{"compound": "Ni-site Sn in amorphous Ni50Zr50", "system": "average over sites", "method": "RPBE on r²SCAN geometries", "remark": "not checked against measurements; a learned potential made the glass; only 2 sites gave a value; sites were chosen for an easy hop of the host's atom", "barrier to hop into a neighbouring Ni vacancy [eV]": 0.31}